First-principles data

Crystal	Case	Functional	Remark	Result
H–Ge(100)(2×1) with one Ge–H bond per dimer atom	band of the bend of GeH bonded to three Ge (2 modes per cell) at the reacting site after the step Ge-H* + HfCl4 → Ge-HfCl3* + HCl, slab model with a cell area of 1.3 nm²	rev-vdW-DF2	the product may have lower forms	ω_harm (intensity-weighted mean) 528 cm^-1
the gas-phase dissociation MnBr(CO) → MnBr + CO	-	ωB97M-V//ωB97X-D3(BJ)	not checked against measurements	ΔE_diss(0 K) 0.61 eV
1,3-dimethylimidazol-2-ylidene adsorbed on bare W(110)	non-dissociative adsorption, θ = 0.88 nm⁻²	vdW-DF2	-	min. d(C–W), adsorbate C to surface W 2.17 angstrom
aqueous-phase Si–Cl bond breaking by F⁻ attack on a Si(SiH3)3–Cl cluster representing silicon after halogen etching	1 further explicit water, etchant at 1 mol/L, associative path	r2SCAN-D4/SMD//B3LYP-D4	this method missed its lab check; the change with temperature is unreliable; rough, as its top isn't a saddle; with so few waters the separated reactants lie too high, so the etchant seems too reactive	lg(k/s⁻¹) per bond from Eyring theory at 80 °C and c(etchant) = 1 mol/L 7.2
gas-phase reaction SnH2(NMe2)2 → SnH2(NMe2) + NMe2	-	a collision-limit estimate on r2SCAN-D4//PBE0-D3(BJ)	not checked against measurements	log10 of the upper limit to the high-pressure-limit rate constant (s⁻¹) at 200 °C -2.6; log10 of the upper limit to the high-pressure-limit rate constant (s⁻¹) at 300 °C 1.4; log10 of the upper limit to the high-pressure-limit rate constant (s⁻¹) at 400 °C 4.1
clean copper (111) surface	reaction Ru(EtCp)2 → Ru(EtCp)* + EtCp* (Ru(EtCp)2 = bis(ethylcyclopentadienyl)ruthenium) at a full inhibitor layer of aniline (bound by aniline → C6H6N* + ½ H2; 5.4 per nm²), 1.48 nm² periodic slab model	optB88-vdW//r2SCAN+rVV10	not checked against measurements; a surface atom is drawn up, over an unknown barrier; from a constrained structure, not a true saddle	ΔETS (vs. separated reactants) 2.79 eV; activation energy Ea referenced to the adsorbed state 3.42 eV; increase in TS energy caused by the inhibitor, relative to the uninhibited surface, each at its best site 3.02 eV
gas-phase reaction [GaCl2(SMe)]2 → 2 GaCl2(SMe)	-	a collision-limit estimate on CCSD(T)//PBE0-D3(BJ)	not checked against measurements	log10 of the upper limit to the high-pressure-limit rate constant (s⁻¹) at 200 °C 2.7; log10 of the upper limit to the high-pressure-limit rate constant (s⁻¹) at 300 °C 5.6; log10 of the upper limit to the high-pressure-limit rate constant (s⁻¹) at 400 °C 7.7
a 5-atom Cu cluster on bare β-Mo2N(001)	unreacted with the surface	GGA-PBEsol	the same calculation in r2SCAN+rVV10 missed its lab check	energy of the heaped or upright form less the flat-lying form 1.24 eV
Si-substituted HfO2 (monoclinic, P21/c) with a Si cation fraction of 6.25%	zero stress, one Hf30Si2O64 special quasirandom structure (SQS)	r2SCAN+rVV10	-	β angle 99.5 deg; cell volume per cation 34.14 Å³
a-In-Ga-O (cation ratio In:Ga = 3:1)	O atom (bonded to 4 In at 2.03 to 2.19 Å), quenched sample no. 2, free of defects	r²SCAN	such values missed their lab check; a learned potential made the glass	oxygen-17 quadrupolar coupling C_Q 1.94 MHz; quadrupole asymmetry parameter η 0.77
interstitial hydrogen in amorphous InGaZnO4	-1 charge state, OH with O bonded to Zn (2.10 Å) and In×2 (2.12/2.25 Å), d(H···O) = 1.8 Å to the next O	r²SCAN	a learned potential made the glass; this method's wavenumbers just missed their lab check	O-H stretching mode frequency (harmonic) 3453 cm^-1; d(O–H) 0.975 angstrom; Bader atomic charge of H 0.59 e
tantalum cluster (n = 5) on a bare TaN(100) substrate in the distorted cubic phase	adsorption only, no surface reaction	r2SCAN+rVV10	this method missed its lab check; rests on an intact structure that is metastable against reacting with the surface; the slab's magnetism may be an artefact; a soft, vacancy-free slab, unlike the real crystal	energy of the heaped or upright form less the flat-lying form 0.20 eV